Crystal; System; Theory; Remark; Result
(0001) face of beta-Si₃N₄ bearing 6.0 NH₂ and 6.0 NH species per square nanometre; "W atom (in C8H20N3W; bonded to 3 N, and to N of the surface) of the adsorbed product of the step N-W(NtBu)2(NMe2)* + NH3 → N-W(NtBu)2(NH2)* + HNMe2 (earlier: W(NtBu)2(NMe2)2 binds at N-H and loses NMe2 as HNMe2), coverage 0.67 per nm²"; r2SCAN ΔSCF on r2SCAN+rVV10 geometries; "not checked against measurements; the product may have lower forms; less sure for a transition metal in a compound"; "core-level W 4f7/2 binding-energy shift (relative to W bonded to 4 N in gaseous W(NtBu)2(NMe2)2) -0.67 eV; initial-state part of the W 4f7/2 shift (relative to W bonded to 4 N in gaseous W(NtBu)2(NMe2)2) 0.05 eV; final-state (screening) part of the W 4f7/2 shift (relative to W bonded to 4 N in gaseous W(NtBu)2(NMe2)2) -0.72 eV"
Hf(NH)F₃(ads) → HfF₃(ads) + NH(ads) on mixed-terminated (Hf/N) HfN(100); -; harmonic transition-state theory on RPBE//rev-vdW-DF2; -; "log10(kf/s⁻¹) at 200 °C -8.5; log10(kf/s⁻¹) at 300 °C -4.6; log10(kf/s⁻¹) at 400 °C -1.8; log10 of the reverse rate constant in s⁻¹ at 300 °C, per site at unit coverages 6.9"
2H-aluminum nitride; (B_Al + Zr_Al) complex, charge -1, Cs symmetry, local vibrational mode: the highest of 2, mainly a stretch of N-B; HSE06 at r2SCAN's lattice; -; ν_harm 1148 cm^-1
originally bare cubic-phase TaN(100) in which 5.2 N per nm² were replaced by 3 F apiece; reaction N(surface) + 3 HF(g) → 3 F(surface) + NH3(g), 0.77 nm² cell; r2SCAN+rVV10; "not checked against measurements; a rebuilt layer, which a real surface needn't reach; r2SCAN+rVV10's magnetism here may be an artefact; the slab may be too thin; the starting surface has a lower form"; "coverage-averaged reaction energy, 0 → this coverage -4.07 eV; avg. reaction energy, initial coverage 2.6 nm⁻², final coverage as stated -3.36 eV"